DFT-PBEsol gives Rh substituting for Si in In2Si2O7 in C2/m (1 in 6) an energy of substitution of 8.43 eV.

PET-OMAD-S (machine-learned potential) predicts that Ga-site Au (AuGa) in NaCl-type GaTe (1 in 16) has an energy of substitution of 0.39 eV.